Computed values

Calculations on a copper atom occupying a magnesium lattice site in MgO (charge 0, spin 1/2, about D4h symmetry, nucleus: Cu with 6 O at 2.03 to 2.16 Å, part of the defect and with the most spin) with PBEsol on HSE06 geometries (remark: not checked against measurements) yield a ⁶³Cu quadrupole coupling constant CQ of -112 MHz.

Calculations on HfS2 (P-3m1) with P on 1.04% of the S sites (3.1×10²⁰ cm⁻³) (bulk layered crystal, periodic array of neutral dopants, at the undoped r2SCAN+rVV10 lattice, no spin-orbit coupling) with TASK on r2SCAN+rVV10 geometries (remark: not checked against measurements; other states lie between the host-like edges) yield a theoretical doped-minus-undoped band gap difference using the host-like band edges of -0.014 eV.

Calculations on an extra N atom in amorphous Ta50Si20N30 (in one cell, at the highest saddle of the easiest endless path, with nearby atoms Si 1.69, Ta 1.98, Ta 2.05 Å away, without zero-point energy) with r2SCAN (remark: not checked against measurements; exchange with the host's own atoms wasn't searched, and may be easier; for H in metallic glasses such barriers are mostly above the measured ones; a learned potential made the glass) yield an activation energy Qp for permeation from gaseous N2 on a per-atom basis of 0.92 eV and a diffusion activation energy of 2.47 eV.

With HSE06 ΔSCF on r2SCAN+rVV10 geometries, we obtain for an S atom (bonded to 2 H, and to Zn of the surface) of intact adsorbed H2S on hydroxylated (0001) surface of wurtzite ZnO with 5.6 bridging OH groups per nm² (coverage 0.92 per nm²) (remark: its lab check passed, but had no case like this; the slab has an unscreened polarization field; the slab's own field lowers the top's lines by roughly 0.2 eV against the substrate's; at best metastable, as a reacted form is lower; a bond of the surface opens) a S 2p3/2 BE (vs. E_vac of the adsorbate-free surface, one-point calibration to experiment) of 167.96 eV.

With PBEsol on HSE06 geometries, we obtain for S on Si's site next to Sb on Si's site in diamond cubic Si (Fd-3m) (charge 0, spin 1/2, about C3v symmetry, nucleus: Si with 4 Si at 2.36 to 2.37 Å, 5.87 Å from the atom with the most spin, mean of 6 alike) (remark: the cell is far too small for this state) an atomic spin population (Voronoi partitioning) of 0.007 electrons.

With HSE06, we obtain for the vacancy-hafnium pair (V_Al–Hf_Al) in θ-Al2O3 (C2/m) (charge -1, spin 1/2, on the Al site with 4 O at a mean 1.77 Å and the Al site with 6 O at a mean 1.93 Å, about Cs symmetry, nucleus: Hf with 6 O at 1.98 to 2.17 Å, part of the defect, 6.58 Å from the atom with the most spin) (remark: the isotropic part lacks core polarization) a principal component of A(¹⁷⁷Hf) with the smallest absolute value of 0.00 MHz, a ¹⁷⁷Hf principal hyperfine coupling constant (middle by magnitude) of -0.03 MHz and a largest-magnitude principal value of the ¹⁷⁷Hf hyperfine tensor of -0.03 MHz.

Calculations on a C atom (bonded to 2 H, C and Ga, and to W of the surface; one of 3 alike) of intact adsorbed GaEt3 on clean (110) surface of tungsten (coverage 0.88 per nm²) with RPBE ΔSCF on r2SCAN+rVV10 geometries (remark: its lab check passed, but had no case like this; at best metastable, as a reacted form is lower) yield a C 1s core-level binding energy relative to EF (calibrated against one experimental peak) of 283.70 eV.

With RPBE, we obtain for BaZrO3 (Pm-3m) (cubic perovskite structure, in tension along [100], other stresses relaxed) (remark: past the first instability in r2SCAN) a σ_true at 5% tensile strain of 8.96 GPa, a σ_true at 7.5% tensile strain of 11.8 GPa, a σ_true at 10% tensile strain of 13.9 GPa, a σ_true at 12.5% tensile strain of 15.3 GPa, a σ_true at 15% tensile strain of 16.2 GPa and a σ_true at 17.5% tensile strain of 16.7 GPa.